According to DFT-r2SCAN, SrCa3Cu (10-1) [P21/m, no. 11] has a work function of 2.69 eV.
At the r2SCAN+rVV10 level, Hg2CdTeSe2 [Cmc21] shows a formation energy per atom of -0.34 eV atom⁻¹.
According to DFT-r2SCAN, Pt2Au3 [R-3m, no. 166] has a calculated density of 19.68 g/cm3, a signed distance to the hull of all other phases (positive above) of 25 meV per atom, an E_coh per atom of 4.30 eV atom⁻¹ and a Fermi-level density of states of 0.66 per eV per atom.
At the OFR2 level, Hf2TiN3 [P-3m1, no. 164] shows a magnetic moment per atom of 0.00 μ_B/atom.
At the r2SCAN+rVV10 level, interstitial C in HgCd4Te5 [R3m] (remark: with the framework broken) shows a C binding energy (one added atom) of -4.63 eV.
According to DFT-r2SCAN, Sc5Sb4S [I4/m, no. 87] has a magnetic moment per atom of 0.00 μ_B/atom.
At the r2SCAN+rVV10 level, Y4BCl5 [C2/m, no. 12] shows an elongation of the crystal's equilibrium form of 2.35, a flatness of the crystal's equilibrium form of 1.269, an area fraction of the dominant facet family in the Wulff shape of 43 %, a weighted surface energy γ̄ (Wulff shape) of 0.41 J/m2, a formation energy of a 5 nm nanoparticle of -1.912 eV atom⁻¹ and a sphericity (Wulff construction) of 0.78.
At the HSE06 with spin-orbit coupling where it matters, averaged at 300 K, over all directions level, HfTe4 [P21/m] (carriers: holes) shows a direction-averaged hole mass from HSE06 of 0.15 mₑ.
At the DFT-r2SCAN level, Ta8Ir [I4/mmm, no. 139] (remark: 64% if the elements aren't told apart) shows an area fraction of the dominant facet family in the Wulff shape of 39.3 %.
At the DFT-r2SCAN level, BaPdGe3 (101) [I4mm, no. 107] shows a surface energy of 0.85 J/m2.
At the DFT-r2SCAN level, Hf5Sn2C3 (0001) [R-3m, no. 166] shows a r²SCAN adsorption energy of F of -3.256 eV.
At the DFT-r2SCAN level, ZrMnPt6 [P4/mmm, no. 123] shows a formation energy per atom of -0.83 eV atom⁻¹.
At the DD-r2SCANH with spin-orbit coupling level, CuScS2 [Pnma, no. 62] shows a difference between the lowest direct and fundamental band gaps (E_dir − E_g) in DD-r2SCANH of 0.21 eV.
At the r2SCAN+rVV10 level, K2BaNb2O7 [I4/mmm] shows a formation energy per atom of -2.94 eV atom⁻¹.
At the DFT-r2SCAN level, Ta4CoC2 (130) [Cmcm, no. 63] shows an E_ad (intact H2O, r2SCAN) of -0.93 eV.
At the r2SCANh level, Mg16Ga8AsP7N32 [Cm, no. 8] shows a calculated band gap in the presence of spin-orbit coupling of 3.88 eV, a calculated density of 3.98 g/cm3 and a signed distance to the hull of all other phases (positive above) of 34 meV per atom.
At the r2SCAN+rVV10 level, Zn4Te3Se (100) [P-43m, no. 215] shows a surface energy of 0.58 J/m2.
At the DFT-r2SCAN level, BiGa2S4 (100) [P4/nnc, no. 126] shows a surface energy of 0.27 J/m2.
At the r2SCAN+rVV10 level, Sc4Bi2O [I4/mmm] shows a volume per atom of 20.8 Å^3/atom.
At the DFT-HSE06 level, In17Mo3AsO36 [P1, no. 1] shows a magnetic moment per atom of 0.00 μ_B/atom.
According to DFT-r2SCAN, TaV2O6 [P42/mnm, no. 136] has a volume per atom of 10.5 Å^3/atom.
At the r2SCAN+rVV10 level, Hg7Tl5 [C2/m, no. 12] shows a formation energy per atom of -0.02 eV atom⁻¹.
According to DFT-r2SCAN, Rb2LiYI6 (111) [Fm-3m, no. 225] has a VBM depth below vacuum of 5.88 eV.
According to DFT-r2SCAN, Sc2TiPt3 (001) [Immm, no. 71] has a surface energy of 1.29 J/m2.
At the DFT-r2SCAN level, LiCu2SbS4 [I-42m, no. 121] shows a K_0 of 57 GPa.
According to DFT-r2SCAN, Ta2CCl2 [P-3m1, no. 164] has a magnetic moment per atom of 0.00 μ_B/atom.
At the DFT-r2SCAN level, Fe6Zn2C [Fm-3m] shows a calculated density of 7.70 g/cm3, a signed distance to the hull of all other phases (positive above) of 78 meV per atom, an E_coh per atom of 4.22 eV atom⁻¹ and a Fermi-level density of states of 0.49 per eV per atom.
At the r2SCAN+rVV10 level, LiTbS2 [R-3m, no. 166] shows a volume per atom of 20.3 Å^3/atom.
At the DFT-r2SCAN level, Sc2FeAl4Si2 [I4/mmm] shows a rigidity modulus of 65 GPa and a modulus of elasticity of 161 GPa.
According to r2SCAN+rVV10, cubic double perovskite Ba2ZnWO6 has a magnetic moment per atom of 0.00 μ_B/atom.
In the lab, Bi2Te3 (R-3m) shows a formation enthalpy of -77.4 kJ/mol, or -0.16 eV/atom (298 K). At the vdW-DF-cx level, alpha-Bi2Te3 shows a formation energy per atom of -0.22 eV atom⁻¹.
At the DFT-r2SCAN level, GdNi2Sn2 (112) [P4/nmm, no. 129] shows a work function of 4.10 eV.